Simulation summary

The (110) surface of MgFeF4 (space group Cmmm) (ending in F over Fe, from the bulk band edges) was studied in r²SCAN+U, where its EA equals 3.4 eV.